Calculated properties

crystal	symmetry	system	method	remark	result
tetragonal MnGa(AsO$_{4}$)$_{2}$	I$\bar{4}$, tetragonal	-	HSE06	the magnetic order is undecided	highest magnetic moment on any atom 3.23 μB; saturation magnetisation μ_0M_s 0.24 T; energetic preference for ferromagnetism over the lowest-lying alternative ordering 0.0 meV per magnetic atom
cubic Fr$_{2}$KSb	F$\bar{4}$3m, cubic	-	r2SCAN+rVV10	-	bulk modulus B$_{0}$ 14 GPa
monoclinic BaSrZrO$_{4}$	Cm, monoclinic	-	r²SCAN	-	atomic volume 16.1 Å3/atom
rhombohedral Cd1 Co1 S2	#160	-	HSE06	-	atomic volume 22.4 Å3/atom
cubic ZnNi$_{3}$O$_{4}$	Pm$\bar{3}$m, cubic	-	r2SCAN+U	-	ρ 6.83 g/cm^3; formation energy ΔE$_{cp}$ relative to the most competing phases 28 meV atom⁻¹
tetragonal Mn$_{4}$Hg	I4/m, tetragonal	-	r²SCAN	-	ρ 8.65 g/cm^3; formation energy ΔE$_{cp}$ relative to the most competing phases 38 meV atom⁻¹; atomization energy per atom 2.64 eV/atom; D(E$_{F}$) 0.54 per eV per atom
Cd3P2	R-3	-	HSE06 with spin-orbit coupling	-	minimum direct gap minus fundamental gap from HSE06 with spin-orbit coupling 0.00 eV; SOC-induced band gap narrowing (HSE06) 0.00 eV
tetragonal Ni$_{3}$CdZn$_{4}$	I$\bar{4}$2m, tetragonal	(001) surface plane, nonmagnetic calculation	r2SCAN+rVV10	perhaps lowered by a distortion	surface formation energy 0.36 J m-2
hexagonal Co$_{3}$GaGe$_{2}$	P6/mmm, hexagonal	-	r²SCAN	-	ΔH$_{f}$ -0.12 eV/atom
orthorhombic SbO(AsO$_{4}$)	P2$_{1}$2$_{1}$2$_{1}$, orthorhombic	nonmagnetic calculation	r2SCAN+rVV10	-	ΔH$_{f}$ -1.43 eV/atom
trigonal LiCaCuS$_{2}$	P3m1, trigonal	-	r²SCAN	-	atomic volume 17.5 Å3/atom
tetragonal MgTa$_{2}$Mn	P4/nmm, tetragonal	-	r²SCAN	-	atomic volume 17.2 Å3/atom
tetragonal Co$_{5}$AlSi$_{2}$	P4/mmm, tetragonal	-	r²SCAN	-	ΔH$_{f}$ -0.37 eV/atom
monoclinic C$_{5}$H$_{5}$N$_{3}$S$_{3}$	C2/c, monoclinic	(110) surface plane	r2SCAN+rVV10	perhaps lowered by a distortion	surface formation energy 0.22 J m-2
rhombohedral Ti$_{4}$C$_{3}$N	R$\bar{3}$m, rhombohedral	-	r2SCAN+DMFT at 600 K with a fixed double counting	-	magnetic-ion contribution to the states at the poorer edge of the DMFT gap (0 if there is no gap or a wide band sets it) 0.00 %
cubic W$_{3}$Al	Pm$\bar{3}$n, cubic	(111) surface plane	r²SCAN	-	surface formation energy 3.46 J m-2
orthorhombic titanium(III) oxide	Pbcn, orthorhombic	u: 5.7, double counting: following, bands: r2scan, kelvin: 600	r2SCAN+DMFT at 600 K with U = 5.7 eV	-	magnetic-ion contribution to the states at the poorer edge of the DMFT gap (0 if there is no gap or a wide band sets it) 0.00 %
orthorhombic SrBi$_{2}$NiSe$_{5}$	Cmcm, orthorhombic	-	r²SCAN	-	atomic volume 26.3 Å3/atom
hexagonal LaBi$_{3}$O$_{6}$	P6/mmm, hexagonal	-	r2SCAN+rVV10	-	total magnetic moment per atom 0.00 μB per atom
hexagonal Ca$_{3}$CSe	P6$_{3}$mc, hexagonal	-	r²SCAN	-	highest magnetic moment on any atom 0.16 μB; saturation magnetisation μ_0M_s 0.00 T; abs(P(E$_{F}$)) 0.00 %
Na2Cd3S6	P-4m2	start: HSE06	derived from G0W0 from HSE06	-	G0W0 correction to the HSE06 band gap 0.84 eV
tetragonal SrLa$_{3}$SbSe$_{4}$	P4/nmm, tetragonal	-	r²SCAN	-	ΔH$_{f}$ -2.10 eV/atom
cubic ScNi	Pm$\bar{3}$m, cubic	-	r²SCAN	-	total magnetic moment per atom 0.00 μB per atom
triclinic Be$_{6}$P$_{3}$N	P1, triclinic	-	diffusion Monte Carlo on cohesion (with LDA's fixed nodes, against r2SCAN)	-	change in cohesive energy on going from DFT to diffusion QMC -0.26 eV/atom
Mn5FeIr3	Cmcm	(331) surface	r²SCAN	-	work function 4.74 eV
monoclinic Ni$_{7}$Fe$_{10}$O$_{24}$	C2/m, monoclinic	-	r²SCAN	-	highest magnetic moment on any atom 3.60 μB; saturation magnetisation μ_0M_s 0.00 T; abs(P(E$_{F}$)) 100 %; energetic preference for ferromagnetism over the lowest-lying alternative ordering -260 meV per magnetic atom
cubic Ta$_{2}$Os$_{3}$IrAl$_{2}$	Pn$\bar{3}$m, cubic	-	r²SCAN	-	computed energy gap 0.00 eV
rhombohedral Hg$_{2}$Se	R$\bar{3}$m, rhombohedral	-	r2SCAN+rVV10	-	ΔH$_{f}$ -0.08 eV/atom
triclinic RhVOF$_{4}$	P1, triclinic	-	r2SCAN+U	-	ρ 4.90 g/cm^3; formation energy ΔE$_{cp}$ relative to the most competing phases 26 meV atom⁻¹
Lu2MgSnO6	P21/c	-	an optimally tuned hybrid (PBE-based)	-	tuned fraction of short-range exact exchange 28.0 %; spatial spread of the Wannier orbital on which the hybrid functional is tuned 1.12 Å²
monoclinic Au$_{2}$TaF$_{3}$	C2/m, monoclinic	-	r²SCAN	-	atomic volume 16.0 Å3/atom
orthorhombic YMo$_{4}$N$_{5}$	Pmma, orthorhombic	-	r2SCAN+rVV10	-	ρ 7.49 g/cm^3; formation energy ΔE$_{cp}$ relative to the most competing phases 11 meV atom⁻¹; atomization energy per atom 6.14 eV/atom; D(E$_{F}$) 0.22 per eV per atom